{"compound": "K₂Li₂SnTe₄", "space_group": "Fmm2", "system": "(110)-oriented surface, 13.0 Å thick layer", "method": "DFT-LDA", "valence band maximum below the vacuum level [eV]": 5.47}